Simulation summary

- Ba3CaRu2O9 (P63/mmc), (10-10) surface, ending in half a plane of Ba2Ca2 over O: DFT (r2SCAN) outward relaxation of surface Ba atoms relative to the slab center -0.34 Å, outward relaxation of surface Ca atoms relative to the slab center -0.12 Å
- GdPd2Ge2 (I4/mmm), (1 0 1) surface, top layer a half-occupied layer of Gd, then Pd: DFT (r2SCAN) outward relaxation of surface Gd atoms relative to the slab center -0.44 Å